Simulation summary

Crystal, Space group, Case, Method, Remark, Result
free-standing (100) slab of polar orthorhombic (Pca21) ZrO2 with 6 cation layers, -, "1×2 surface cell, polar axis c, bare, 1 Nb and 1 N replacing Zr and O respectively per 51 Å² cell, dopants one cation layer beneath the surface", r2SCAN+rVV10, not checked against measurements, solution energy of niobium for host + monoclinic NbON → Nb-doped host + monoclinic ZrO2 0.366 eV per Nb; change in the vacuum level difference across the slab relative to the undoped slab (surface closer to the dopants minus surface farther away) -0.15 eV
tetragonal Ta4N5, "I4/m, no. 87", Ni hopping between interstitial positions, DFT (r2SCAN), -, Bader atomic charge of nickel in the transition-state configuration 0.19 e; m_Ni at the TS 0 μ_B; V_rel (saddle point) 15.4 Å^3; d_min(Ni-N) at the TS 1.77 Å
hexagonal lanthana, "P-3m1, no. 164", "Si–N complex (Si_La–N_O), most stable configuration of each charge state", DFT (r2SCAN), not checked against measurements, "trace of the relaxation volume tensor for q = -2, EF at the VBM 6.4 Å^3; V_rel (q = -2, EF = CBM) 5.9 Å^3; change in formation energy per unit tensile biaxial strain in the (001) plane for charge state -2 with the Fermi level at the valence band maximum -90 meV/%; minimum ∂E_form/∂ε over orientations, uniaxial tension along [100] with lateral relaxation, charge state -2, Fermi level at Ev -29 meV/%; upper limit over orientations of the formation energy vs. tensile strain slope, uniaxial stress along [100], charge -2, Fermi energy at the valence band edge -9 meV/%"
Ti(N(CH3)2)2Cl2 adsorbed on Si-terminated C54-TiSi2(111) precovered with 3.7 N(CH3)2 per nm², -, 1.36 nm² cell, r2SCAN+rVV10//rev-vdW-DF2, the same calculation in rev-vdW-DF2 missed its lab check on clean surfaces; it binds differently on the clean surface, "E_ads − E_ads(clean surface), positive if weaker 1.32 eV"
the reaction AlClI2* → AlI2* + Cl* on Al-terminated D023-ZrAl3(110), -, -, RPBE//rev-vdW-DF2, -, "intrinsic activation energy of the surface step, from the adsorbed reactant 0.08 eV; transition-state energy referenced to the vapour-phase reactant -1.45 eV"
extra O atom at an interstitial site near the amorphous ZrO2/amorphous Al2O3 interface, -, "4.4 Å into amorphous ZrO2 from interface 2, bonded to 2 O + 1 Zr at charge +2 and to 3 Zr at charge -2", hybrid DFT (HSE06), one site in one model, "net spin magnetic moment in charge state -1 1 μ_B; d(O–Zr), shortest bond of the O atom, q = -1 2.132 Å; IAO atomic charge of O for the defect in charge state -1 -0.54 e; Hirshfeld spin population of the most spin-polarized atom, O, charge state -1 0.66 μ_B"
"strontium-doped zinc blende Zn0.67Mg0.33O, 16.7 at.% on the cation sublattice", -, "cell and ions relaxed to zero stress, single Zn24Mg16Sr8O48 SQS cell", r2SCAN+rVV10, not checked against measurements, unit-cell dimension a 4.680 Å
WS2, P63/mmc, "(0001) surface, 2H polytype, 25.0 Å slab, relaxed in the 1×1 cell, cut between atomic planes 3.12 Å apart, with S outermost on both sides, for the outermost S atom", r2SCAN+rVV10, -, atomic displacement along the outward surface normal from the bulk-truncated position 0.00 Å; lateral displacement relative to the bulk-terminated position 0.00 Å; q_Bader -0.71 e; nearest S–W separation 2.406 Å